Computed values

PET-OMAD-S (machine-learned potential) gives monoclinic Bi2YS4Cl (C2/m) (fixed Bi2InS4Cl cell) a shear modulus (Hill average) of 31.93 GPa, a Young's modulus (Hill average) of 81.65 GPa, a Poisson's ratio (Hill average) of 0.278, a longitudinal speed of sound in a polycrystal of 4.114 km/s, a transverse speed of sound in a polycrystal of 2.280 km/s and an elastic Debye temperature of 267.2 K.